Calculated properties

CrMo2Ir6Zn3 (space group Cmmm)
functional: DFT-HSE06
near-Fermi-level density of states (DOS, window half-width ≈ 0.4 eV): 0.382 states/eV per atom
highest Γ-point phonon frequency of the simulation cell: 281.3 cm⁻¹
ΔE_mix vs. P4/mmm MoIr2Zn and P4/mmm CrIr2Zn: 1.075 meV per atom

Sc3Mn2Pd (space group P4/mmm)
functional: DFT-r2SCAN
magnetic moment per atom: 1.08 μ_B/atom

Mg3Zn4S7 (space group R3m)
functional: DFT-r2SCAN
remark: without LO-TO splitting
highest-frequency Γ mode without LO–TO splitting: 419 cm⁻¹

α-CdSO4, 4 GPa
functional: DFT-r2SCAN
calculated minimum direct band gap: 4.599 eV

Ti3W5 (space group I-4m2)
functional: DFT-PBEsol
remark: without LO-TO splitting
highest-frequency Γ mode without LO–TO splitting: 287 cm⁻¹

MoSnPt2Se8 (space group P2/m)
functional: DFT (LDA)
near-Fermi-level density of states (DOS, window half-width ≈ 0.4 eV): 0.410 states/eV per atom

W2SnSe3S2Te (space group Cm)
functional: r2SCAN+rVV10
ΔE_mix vs. Cm W2SnS5Te and Cm W2SnSe5Te: -3.788 meV per atom

SrCaLi2HfSe5 (space group Cm)
functional: DFT-PBEsol
bulk modulus: 47 GPa

In2Al5As4P3 (space group R3m)
functional: DFT (LDA)
formation energy: -0.43 eV/atom

HgP2 (space group P-3m1)
functional: r2SCAN+rVV10
lattice constant a: 3.263 Å
lattice parameter c: 7.434 Å
theoretical density: 6.360 g/cc
average nearest-neighbor distance ⟨d_NN⟩: 2.587 Å

Ga2Al2PAs3 (space group Fmm2), ε_biax = -0.75% in the (001) plane
functional: GFN1-xTB (tight binding)
strain energy: 0.709 meV per atom
mean in-plane normal stress in the tension-positive convention: -0.686 GPa

GeSi8C (space group R3m)
functional: DFT-PBEsol
formation energy: 0.20 eV/atom

Te4AsP3Se2 (space group Cm)
functional: PET-OMAD-S+D3(BJ) (machine-learned potential)
polycrystalline shear modulus in the Voigt-Reuss-Hill approximation: 26.18 GPa
modulus of elasticity (Hill average): 67.72 GPa
highest Γ-point phonon frequency of the simulation cell: 309.0 cm⁻¹
ν (Hill average): 0.293

GaB2NP2 (space group P3m1)
functional: PBEsol+D4+SOC
calculated minimum direct band gap: 1.011 eV

orthorhombic LaGaO3 (space group Pnma), +3% shear strain between [001] and [010]
functional: DFT-HSE06
remark: without LO-TO splitting
highest-frequency Γ mode without LO–TO splitting: 710 cm⁻¹

HfRhPdSn (space group F-43m)
functional: r2SCAN-L
average volume per atom: 17.4 Å³ per atom

Ti4N2PSe (space group P-6m2)
functional: vdW-DF3-opt2
average volume per atom: 12.5 Å³ per atom

Zn3PI3 (space group Pm)
functional: PET-OMAD-S (machine-learned potential)
remark: without LO-TO splitting
highest-frequency Γ mode without LO–TO splitting: 381 cm⁻¹

Heusler HfCu2Al (space group Fm-3m)
functional: DFT-r2SCAN
near-Fermi-level density of states (DOS, window half-width ≈ 0.2 eV): 0.279 states/eV per atom
avg. Fermi velocity v_F: 8.234 10⁵ m/s
intraband plasma frequency ω_p (isotropic average): 5.830 eV
direction-averaged ρλ: 11.82 10⁻¹⁶ Ω m²

ordered Sn1.5Si1.5Pb (space group Amm2)
functional: HISS
average volume per atom: 29.5 Å³ per atom

Ru3Pt (space group Pm-3m)
functional: DFT-PBEsol
formation energy: 0.06 eV/atom

SrCd2PtPb (space group I4mm), in the SrMg2PtPb lattice
functional: DFT-PBEsol
near-Fermi-level density of states (DOS, window half-width ≈ 0.2 eV): 0.533 states/eV per atom

ordered Hf1.5Zr0.5S (space group P-3m1)
functional: DFT-PBEsol
c33: 215.6 GPa
c44: 92.27 GPa
highest Γ-point phonon frequency of the simulation cell: 384.7 cm⁻¹
ΔE_mix vs. P-3m1 Zr2S and P-3m1 Hf2S: 1.268 meV per atom
ν (Hill average): 0.323
longitudinal wave velocity of the polycrystalline aggregate: 4.639 km s⁻¹

Hf2WSb (space group P4/mmm)
functional: DFT-r2SCAN
average volume per atom: 19.8 Å³ per atom

In3Ga4As7 (space group R3m)
functional: DFT-PBEsol
wavenumber of the lowest-lying optical phonon at the Brillouin zone centre (negative if imaginary): 28.15 cm⁻¹
lattice thermal conductivity (κ_xx + κ_yy + κ_zz)/3 at room temperature: 13.43 W/m-K
κ_lat ⊥ c at room temperature: 14.70 W/m-K
lattice thermal conductivity in the c direction at room temperature: 10.88 W/m-K
Tr(κ_L)/3 at room temperature with zero isotopic mass variance: 13.51 W/m-K

Ni2Ga2Al (space group P-3m1)
functional: PET-OMAD-S (machine-learned potential)
wavenumber of the lowest-lying optical phonon at the Brillouin zone centre (negative if imaginary): 144.7 cm⁻¹

InAlAsP (space group P2221)
functional: PET-MAD-S 1.6 (machine-learned potential)
average volume per atom: 24.2 Å³ per atom

Rb4H3I (space group Pm-3m)
functional: DFT-PBEsol
remark: doubtful: the cell and its end members may not have kept one structure
ΔE_mix vs. Fm-3m RbI and Fm-3m RbH: 120.0 meV per atom

Mn2AlGe (space group I4mm)
functional: DFT (LDA)
avg. Fermi velocity v_F: 2.085 10⁵ m/s

WB2 (space group Pmmn)
functional: DFT-HSE06
near-Fermi-level density of states (DOS, window half-width ≈ 0.2 eV): 0.127 states/eV per atom

ordered ZnS0.2Se0.8 (space group R3m)
functional: r2SCAN-L
average volume per atom: 22.2 Å³ per atom

Hf2ZrTeS4Se (space group Cm)
functional: HSE06+D3(BJ)
formation energy: -1.66 eV/atom